- tetragonal La₂Au₃ZnGa₄ (P4̄m2), neutral lanthanum-site vacancy, 30-atom cell, from the pure elements: HSE06 (remark: doubtful: it includes the strain energy of another functional's geometry) formation energy 4.5 eV
- trigonal AgMnSe₂(101̄0) (P3̄m1), 6.5 Å film: r²SCAN surface energy 0.4 J/m2